{"formula": "acid attack by aqueous H3O⁺ on the silicon nitride model cluster Si(OH)3-NHSiH3 with hydrolysis of its Si–N bond", "case": "6 further explicit waters, etchant at 1 mol/L, associative path", "xc": "LC-ωPBE-D3(BJ)/SMD//B3LYP-D4", "remark": "this method missed its lab check; the change with temperature is unreliable; ωB97M-V's Si-N barriers are far below those from measured etch rates", "log10(k_Eyring/s⁻¹) per bond at 80 °C with 1 mol/L etchant": 5.1, "log10(k_Eyring/s⁻¹) per bond at 160 °C with 1 mol/L etchant": 4.6}
{"formula": "HO2⁻ attack on the Ti-N bond of Ti(OH)3-NHTi(OH)3 in water, with the O-O bond of HO2⁻ kept intact (cluster model of an oxidised Ti nitride surface)", "case": "3 further explicit waters, etchant at 1 mol/L, a path on which the metal first binds the new group", "xc": "LC-ωPBE-D3(BJ)/SMD//B3LYP-D4", "remark": "this method missed its lab check; the change with temperature is unreliable; the metal has fewer neighbors than in many solids, so may react far more easily than its film; the metal may hold too few waters; ωB97M-V's barriers on metals are below measured ones; forms with a further bridge, which can be much lower, were left out", "log10(k_Eyring/s⁻¹) per bond at 80 °C with 1 mol/L etchant": 8.2}
{"formula": "breaking of the Si-Si bond in Si(NH2)3-SiH3 by OH⁻ in water (silicon-rich nitride modelled as a cluster)", "case": "3 further explicit waters, etchant at 1 mol/L, associative path", "xc": "PBE0-D3(BJ)/SMD//B3LYP-D4", "remark": "this method missed its lab check; the change with temperature is unreliable", "log10(k_Eyring/s⁻¹) per bond at 80 °C with 1 mol/L etchant": 2.0}
{"formula": "H3O⁺-assisted hydrolytic cleavage of the Ge–O linkage of Ge(OH)3-OSiH3 (a molecular model of SiGe oxide) in water", "case": "1 further explicit water, etchant at 1 mol/L, associative path", "xc": "ωB97M-V/C-PCM//B3LYP-D4", "remark": "this method missed its lab check; the change with temperature is unreliable; with so few waters the barrier may be far off", "log10(k_Eyring/s⁻¹) per bond at 80 °C with 1 mol/L etchant": 3.4, "log10(k_Eyring/s⁻¹) per bond at 160 °C with 1 mol/L etchant": 3.5}
{"formula": "Ge–O rupture in Ge(GeH3)3–OGeH3 by H3PO4 in aqueous medium (cluster model, native GeOx)", "case": "3 further explicit waters, etchant at 1 mol/L, associative path", "xc": "r2SCAN-D4/SMD//B3LYP-D4", "remark": "this method missed its lab check; the change with temperature is unreliable", "log10(k_Eyring/s⁻¹) per bond at 80 °C with 1 mol/L etchant": 1.8, "log10(k_Eyring/s⁻¹) per bond at 160 °C with 1 mol/L etchant": 2.1}
{"formula": "aqueous-phase reaction of HF plus H3PO4 with the low-k SiCOH model cluster Si(CH3)2(OH)–OSi(OH)3 that breaks the Si–O bond", "case": "3 further explicit waters, etchant at 1 mol/L, its parts already together, associative path", "xc": "PBE0-D3(BJ)/SMD//B3LYP-D4", "remark": "this method missed its lab check; the change with temperature is unreliable", "base-10 logarithm of the per-bond Eyring rate in s⁻¹ at 80 °C and a pre-associated etchant concentration of 1 mol L⁻¹": -0.6, "base-10 logarithm of the per-bond Eyring rate in s⁻¹ at 160 °C and a pre-associated etchant concentration of 1 mol L⁻¹": -0.3}
{"formula": "Ge–Si bond oxidation in GeH2F-SiH3 (SiGe cluster model) by aqueous H2O2", "case": "3 further explicit waters, etchant at 1 mol/L, multistep oxidation", "xc": "PBE0-D3(BJ)/SMD//B3LYP-D4", "remark": "this method missed its lab check; the change with temperature is unreliable; ωB97M-V's barriers for Ge and SiGe are far above those from measured etch rates", "log10(k_Eyring/s⁻¹) per bond at 80 °C with 1 mol/L etchant": -3.4}
{"formula": "Si-O bond cleavage in Si(OH)3-OH by H3PO4 in aqueous solution", "case": "6 further explicit waters, etchant at 1 mol/L, associative path", "xc": "ωB97M-V/C-PCM//B3LYP-D4", "remark": "this method missed its lab check; the change with temperature is unreliable", "log10(k_Eyring/s⁻¹) per bond at 80 °C with 1 mol/L etchant": 0.5, "log10(k_Eyring/s⁻¹) per bond at 160 °C with 1 mol/L etchant": 0.8}